According to MS-B86bl, Fe$_5$B$_2$Si [I4/mcm, No. 140] has an electronic density of states near the Fermi level (within about 0.4 eV) of 0.639 states/eV per atom, a near-E$_F$ spin polarization of -34.08 % and a max. atomic spin moment m$_s$ of 2.277 Bohr magnetons.
According to r²SCAN, KHgCl3 [Pm-3m] has an average volume per atom of 29.2 Å3/atom.
According to r²SCAN, SrMoCO2 [P4/mmm] has an average volume per atom of 13.0 Å3/atom.
According to revTPSS, TiTa$_2$Mo$_5$ [I4/mmm, No. 139] (remark: doubtful: it includes the strain energy of another functional's geometry) has a ΔH$_f$ of -0.14 eV per atom.
According to r²SCAN, Co4RhNiAl6 [Imm2] (+0.5% uniaxial strain along [001]) (remark: doubtful) has an average volume per atom of 11.9 Å3/atom.
According to TM, Ba$_2$SrFe$_3$O$_9$ [P$\bar{3}$m1, No. 164] has an electronic density of states near the Fermi level (within about 0.4 eV) of 0.247 states/eV per atom, a near-E$_F$ spin polarization of -24.43 % and a max. atomic spin moment m$_s$ of 3.003 Bohr magnetons.
According to HSE06, CuFeBr$_2$I$_2$ [P1, No. 1] (under biaxial strain of +2% in the (001) plane) (remark: doubtful) has a m$_e$* of 7.75 m0.
According to rVV10, Pd2PTe3 [P-3m1] (on the lattice of Pd2AsTe3) has an electronic density of states near the Fermi level (within about 0.4 eV) of 0.417 states/eV per atom.
At the HSE06 level, Y6WO12 [R-3] (at 12 GPa) shows a computed smallest direct gap of 4.460 eV and an optical transition energy (median) of 10.76 eV.
At the PBEsol level, Ru$_2$NiCuAl$_2$ [P4mm, No. 99] (uniaxial strain ∥ [100]: -0.5%) shows an average volume per atom of 12.5 Å3/atom.
At the LDA level, PuNTe [P4/nmm, No. 129] shows a ΔH$_f$ of -1.35 eV per atom.
According to PBEsol, AgCuFe$_2$O$_4$ [P$\bar{6}$m2, No. 187] (remark: doubtful: it relaxed to a cell whose proportions differ from the given one's by over 8%) has an average volume per atom of 10.3 Å3/atom.
According to MACE-MPA-0 (machine-learned potential), Ti4AlC2O [P-6m2] has a VRH shear modulus G of 88.24 GPa, a Young's modulus (Voigt–Reuss–Hill average) of 221.0 GPa, a stiffness matrix element C11 of 290.3 GPa, a stiffness matrix element C12 of 88.65 GPa, a stiffness matrix element C13 of 72.50 GPa and a stiffness matrix element C33 of 291.4 GPa.
According to SevenNet-l3i5 (machine-learned potential), LiZr4TiGe4 [P4/m] has a bulk modulus B of 114 GPa.
According to HSEsol, CdSb$_2$ [Pa$\bar{3}$, No. 205] has a computed band-gap energy of 0.00 eV.
According to r²SCAN, HgSb$_2$SeSCl$_2$ [Cm, No. 8] (under biaxial strain of -1% in the (100) plane) has an E$_{strained}$ − E$_{unstrained}$ of 0.678 meV/atom and an average in-plane stress (σ$_{xx}$ + σ$_{yy}$)/2 (tensile > 0) of -0.321 GPa.
According to PBEsol, KYIn$_2$Cl$_6$ [R3, No. 146] (strained +3% in shear between [1$\bar{1}$00] and [0001]) has a harmonic mean of the directional hole effective masses of 2.696 m0, an E$_{strained}$ − E$_{unstrained}$ of 0.520 meV/atom and a shear stress component of 0.171 GPa.
According to r²SCAN, MnSO$_4$ (manganese sulphate) [Cmcm, No. 63] (strained +4.5% in shear between [010] and [100]) has an average nearest-neighbor distance of 1.577 Å, a shortest O–neighbor distance in the first coordination shell of 1.457 Å and a maximum first-shell O–neighbour separation r$_{max}$ of 1.498 Å.
According to PET-OMat-S+D3(BJ) (machine-learned potential), Rb2LiAsF6 [Fm-3m] (-1.2% uniaxial strain along [001]) has an E$_{strained}$ − E$_{unstrained}$ of 0.202 meV/atom and an applied uniaxial stress (σ > 0 for tension) of -0.363 GPa.
At the vdW-DF3-opt2 level, Sr$_3$SnS$_4$ [Pm$\bar{3}$m, No. 221] shows a computed band-gap energy of 0.50 eV.
At the PET-OMat-S (machine-learned potential) level, GaBiTe [Pnma, No. 62] (remark: doubtful: it relaxed to a cell whose proportions differ from the given one's by over 8%) shows a bulk modulus B of 18 GPa.
According to LDA+U, Lu$_3$Co$_2$Zn [P4/mmm, No. 123] has an electronic density of states near the Fermi level (within about 0.2 eV) of 0.691 states/eV per atom and a max. atomic spin moment m$_s$ of 0.003 Bohr magnetons.
According to HSE06, Hf$_6$Co$_4$Cu$_5$Au [Amm2, No. 38] (P = 8 GPa) has a computed band-gap energy of 0.00 eV.
At the AM05 level, VMn$_2$Ge [P4/mmm, No. 123] (under biaxial strain of -1.2% in the (100) plane) shows an electronic density of states near the Fermi level (within about 0.2 eV) of 0.792 states/eV per atom, a mean magnitude of the group velocity on the Fermi surface of 2.321 10⁵ m/s, a near-E$_F$ spin polarization of -61.47 % and a max. atomic spin moment m$_s$ of 0.581 Bohr magnetons.
At the HSE06@PBE level, InBN$_2$ [R3m, No. 160] (at the lattice parameters of GaBN$_2$) shows a computed band-gap energy of 2.82 eV.
According to PBEsol, CdSr$_2$MnO$_5$ [Immm, No. 71] (remark: not the ground state; doubtful: the gap is so narrow that the bands may be inverted) has a m$_e$* of 0.34 m0.
At the r²SCAN level, Sr$_2$RuAlSe$_6$ [Fm$\bar{3}$m, No. 225] shows a ΔH$_f$ of -0.91 eV per atom.
According to PBEsol, GdBi2O4Cl [P4/mmm] (-3% biaxial strain in the (001) plane) (remark: without LO-TO splitting) has a highest Γ-point phonon frequency of 554 cm^-1.
At the SevenNet-0 (machine-learned potential) level, Pb$_3$HgS$_2$Se$_2$ [R3m, No. 160] shows an average volume per atom of 35.0 Å3/atom.
At the rVV10 level, VCdBr$_4$ [C2/m, No. 12] (parallel spin alignment) shows a net magnetic moment μ of 0.50 Bohr magnetons per atom.
According to MACE-MPA-0+D3(BJ) (machine-learned potential), HgMg$_4$Se$_2$Te$_3$ [R3m, No. 160] has a ΔH$_f$ of -0.80 eV per atom.
At the r²SCAN level, NaMg$_2$InSe$_4$ [Aem2, No. 39] shows a m$_e$* of 0.23 m0.